Simulation summary

r2SCAN run on RbIn₂NpI₆ in R3, Np-237 Moessbauer spectrometry finished: δ(Np) relative to NpAl₂ = 29 mm/s
r2SCAN run on ZrPd₆Pt₂ in C2/m finished: width of the hyperbolic frequency range = 0.00 eV, ⟨ε_2^inter⟩ (800–2500 nm) = 57
r2SCAN run on BaRhZn₃ in C2/m finished: resistivity × MFP, worst axis = 35.2 ×10⁻¹⁶ Ω m²
r2SCAN run on Ba₃CuGa₄ in Pmmn finished: resistivity × MFP, worst axis = 143 ×10⁻¹⁶ Ω m²
HSE06 run on Na₂MgCo₃O₈ in C2/m finished: calculated bandgap energy = 2.84 eV
r2SCAN run on RbIF₂ in R-3m finished: energy spacing of the two uppermost valence bands = 0.00 eV
r2SCAN run on BaCoNiGe₂ in I-4m2 finished: modulus of rigidity = 33.6 GPa, modulus of elasticity = 84.9 GPa, lateral contraction ratio ν = 0.26, calculated density = 6.56 g/cc, hydrostatic bulk modulus = 58.7 GPa, elastic anisotropy index Aᵁ = 1.3
r2SCAN run on Cu2O2F in I4/mmm finished: magnitude of the O quadrupole coupling constant = 3.66 MHz, highest-frequency O NQR line = 1.10 MHz, principal component of the electric field gradient at the fluorine site = 18.8 ×10²¹ V/m², EFG asymmetry parameter η at the F site = 0.01
r2SCAN run on ScHf3Ti2 in P-62m finished: density of electronic states at ε_F = 0.62 per eV per atom
r2SCAN run on ScIr₂Ga in P4/mmm finished: nearest-neighbour bond length d(Ir–Ga) = 2.70 Å, nearest-neighbour bond length d(Sc–Ir) = 2.70 Å
HSE06 run on NaGaSiF₆ in P312 finished: calculated bandgap energy = 6.16 eV
r²SCAN+U run on NaLiUCl₆ in P-31c finished: net magnetic moment μ = 0.22 μB per atom
r2SCAN run on CePrN₂ in R-3m finished: density of electronic states at ε_F = 0.52 per eV per atom
HSE06 run on BiScCl₆ in C2 finished: calculated smallest direct band-gap energy E_g,dir = 4.94 eV, calculated SOC-corrected band gap = 3.79 eV, calculated E_g^dir (with SOC) = 3.87 eV
r2SCAN run on Ti₅Pd₆Al in Cmmm finished: mean atomic volume = 15.3 A^3/atom
r²SCAN+rVV10 run on C7H6BFO2 in P-1 finished: nearest-neighbour bond length d(H–O) = 0.98 Å, nearest-neighbour bond length d(C–H) = 1.08 Å, nearest-neighbour bond length d(B–O) = 1.35 Å, nearest-neighbour bond length d(C–F) = 1.35 Å, closest C–C contact distance = 1.38 Å